At the HISS + transition-state theory with a kT/h prefactor level, an O vacancy near the interface of amorphous Al2O3 on ZnO(11-20) (5.3 Å into the amorphous Al2O3 from interface 1, total charge +2, reaction: H in the O vacancy + H on a nearby anion → the vacancy + H2) (remark: one path at one site in one model; not checked against measurements) shows a log10 k_−1 (k_−1 in s⁻¹, reverse step, ZPE-corrected) at 125 °C of 0.3 and a log10 k_−1 (k_−1 in s⁻¹, reverse step, ZPE-corrected) at 400 °C of 5.7.